DFT results

LAK run on InHg₂AgTe₄ (I4̄2m) (remark: doubtful: it includes the strain energy of another functional's geometry) finished: formation energy = -0.22 eV/atom
r²SCAN run on MoWAl (I4mm) finished: density = 10.96 g/cm³, mean distance to the nearest neighbour = 2.684 Å, lattice constant a = 3.241 Å, lattice constant c = 8.847 Å, mean distance from the Mo site to its 14 nearest neighbours = 2.899 Å